Calculated properties

CCO* → C2* + O* on Cu(111)
functional: optB88-vdW//rev-vdW-DF2
remark: not checked against measurements
reaction energy at infinite separation of the adsorbed species: 1.55 eV

third intermediate in the aqueous cleavage of the Si-N bond of Si(OH)3-NHSiF3 (a cluster model of silicon nitride) by HF with H3O⁺, 3 further explicit waters, etchant at 1 mol/L, its parts already together, associative path; at this point: adduct
functional: B3LYP-D4/C-PCM
r(Si–N_leaving): 2.044 angstrom
new Si–F bond length: 1.622 angstrom
new bond–leaving group bond angle: 87 degrees

reaction of adsorbed BH₃ with adsorbed Cl to give adsorbed BH₂ and adsorbed HCl on Rh(111) pre-covered with 4.0 Cl atoms per nm², surface cell area 1.01 nm²
functional: r²SCAN+rVV10//rev-vdW-DF2
remark: the same calculation in rev-vdW-DF2 missed its lab check on clean surfaces' barriers; only an estimate, as no saddle converged; the slab's lower magnetic state isn't used
activation energy Ea (reference: reactants adsorbed separately): 1.12 eV

free pair of neutral bromine and indium atoms, lowest-lying state found, measured from the free-atom dissociation limit
functional: scalar-relativistic LDA
remark: not checked against measurements
interaction energy at a separation of 0.3 Å: 10239.7 eV
interaction energy at a separation of 0.35 Å: 6935.4 eV
interaction energy at a separation of 0.4 Å: 4911.6 eV
interaction energy at a separation of 0.45 Å: 3457.2 eV
interaction energy at a separation of 0.5 Å: 2488.7 eV
interaction energy at a separation of 0.6 Å: 1400.5 eV

GaAs(110), with one OH on each top Ga and one H on each top As, etch step *AsH + HF(g) → F (on 1 Ga) + *AsH-H (HF splitting its H-F bond), 1.35 nm² surface cell
functional: HSE06-D3(BJ)//r²SCAN+rVV10
remark: not checked against measurements; an adsorbed atom ends beneath the surface; other bonds change too; the surface is metastable, as it has a lower form
relative energy of the most energetically favourable product found for the same dissociation (separated reactants taken as zero, bonding possibly unlike that in the equation): 0.11 eV

OH-terminated amorphous TiO₂ (4.1 OH nm⁻²), reaction [C4H10O3P]H* + Hf(NMe2)4 → [C4H10O3P]Hf(NMe2)3* + HNMe2 (Hf(NMe2)4 = tetrakis(dimethylamido)hafnium) at a full inhibitor layer of butylphosphonic acid (bound by BuPO3H2 + OH* → PC4H10O3* + H2O; 3.4 per nm²), less one molecule per cell,, A = 1.46 nm², P = 10 Pa
functional: transition-state theory on optB88-vdW//r²SCAN+rVV10
remark: not checked against measurements; an upper limit; one patch of a glass that a learned potential made; the reference layer relaxed to a lower form; with estimated vibrations
Ea for desorption of the gaseous product (Arrhenius, 250 °C): 0.71 eV
log10 of the rate coefficient for desorption of the gaseous product in s⁻¹ at 250 °C: 10.7
base-10 logarithm of the reactive sticking coefficient, 250 °C: 0.0

a parallel bilayer of InSe midway between AbbA BccB and AbbA CaaC stacking, at +1% biaxial strain, sites lettered from the bottom, anions in capitals
functional: rev-vdW-DF2
remark: not checked against measurements; sensitive to the choice of valence shells
total energy relative to the AbbA BccB-stacked bilayer: 21.18 meV per unit cell
perpendicular distance between facing atomic planes of neighbouring layers: 3.135 angstrom

thiophene adsorbed on bare α-Al2O3(0001), molecular adsorption, coverage 0.73 nm⁻²
functional: rev-vdW-DF2//r²SCAN+rVV10
remark: not checked against measurements
binding energy to the surface (negative if bound): -0.94 eV

amorphous SiO2 with 4.1 OH per nm², reaction O-H* + IiPr → O* and (IiPr·H)* (IiPr = 1,3-diisopropylimidazol-2-ylidene), 1.45 nm² cell
functional: r²SCAN+rVV10
remark: one patch of a glass that a learned potential made; the reference surface relaxed to a lower form; the slab has a lower form
r(H–C) for the bond formed, product structure: 1.09 angstrom

W(OH)* → WO* + H* on W(110)
functional: r²SCAN+rVV10//rev-vdW-DF2
remark: this method puts whole depositions too far uphill
reaction energy at infinite separation of the adsorbed species: -0.62 eV

WC (space group P-6m2), free-standing 2.98 nm thick (0001) film, 21 atomic layers, both faces W-terminated, 300 K, current along [1-100]
functional: r2SCAN
remark: not checked against measurements
ballistic conductance per unit width for a Fermi level shift of -0.2 eV: 14.9 G₀/nm
ballistic conductance per unit width for a Fermi level shift of -0.1 eV: 13.4 G₀/nm
ballistic conductance per unit width for a Fermi level shift of +0.1 eV: 9.77 G₀/nm
ballistic conductance per unit width for a Fermi level shift of +0.2 eV: 8.91 G₀/nm

a-InGaZnO (In:Ga:Zn = 4:2:3), Ga atom (bonded to 4 O at 1.80 to 1.86 Å), defect-free quenched configuration #6
functional: HSE06 on r²SCAN geometries
remark: such values missed their lab check; a learned potential made the glass
⁷¹Ga quadrupolar coupling constant C_Q: 15.8 MHz

Si (space group Fd3̄m, no. 227), interstitial Pd at the coherent twin boundary on (111), q = 0
functional: r²SCAN (VASP)
remark: not checked against measurements
minimum segregation energy over the fault sites (E_seg < 0 when bound): -0.073 eV

AlClI₃* dissociation to AlClI₂* + I* on the CoAl(110) surface exposing both Al and Co
functional: rev-vdW-DF2
remark: this method missed its lab check; the saddle is mainly another motion than the bond's breaking
reaction barrier measured from the adsorbed reactant: 0.06 eV

electron-induced heterolytic cleavage of an isolated C₂N₂ molecule into CN⁺ and CN⁻ ions, parent molecule: cyanogen
functional: B2GP-PLYP-D3(BJ)//ωB97X-D3(BJ)
remark: not checked against measurements
0 K thermochemical limit for the reaction: 16.28 eV

a-InGaZnO (In:Ga:Zn = 2:1:1), O atom (bonded to 1 In, 1 Ga and 1 Zn; 2.82 Å from the defect) at interstitial H (charge +1; as a hydroxyl; nearest metals In at 2.6 Å, In at 2.8 Å, In at 2.8 Å, In at 3.0 Å and Ga at 3.1 Å)
functional: r2SCAN
remark: such values missed their lab check; a learned potential made the glass
electric quadrupole coupling constant C_Q of the O-17 nucleus: 4.45 MHz
asymmetry parameter of the nuclear quadrupole interaction: 0.13